Formula  Symmetry  Functional  Result
MnCo  P4/nmm  r2SCAN  energy above hull 63 meV/atom; cohesive energy 4.10 eV/atom; states at Fermi level 0.48 per eV per atom; unenhanced Sommerfeld coefficient 2.28 mJ/(mol K²); density 7.69 g/cm³
Ag3Ni3PdO8  C2/m  r2SCAN+U  energy above hull 36 meV/atom
TaCa5N4F2  Amm2  r2SCAN  energy above hull 81 meV/atom; cohesive energy 5.23 eV/atom; formation energy with spin-orbit coupling -1.953 eV/atom
FeBaRbH6  F-43m  r2SCAN  energy above hull 2 meV/atom; cohesive energy 2.72 eV/atom; density 3.65 g/cm³
NpCaK2Te4  P2/m  r2SCAN+rVV10  energy above hull 16 meV/atom
Rh3Ba  R-3m  r2SCAN  energy above hull 73 meV/atom
Sm9Sb5O5  P4/n  r2SCAN  energy above hull 0.0 meV/atom; formation energy with spin-orbit coupling -2.413 eV/atom
Cu2CeLaO2Te2  Pm  r2SCAN  energy above hull 12 meV/atom; cohesive energy 5.29 eV/atom; density 7.11 g/cm³; formation energy with spin-orbit coupling -2.046 eV/atom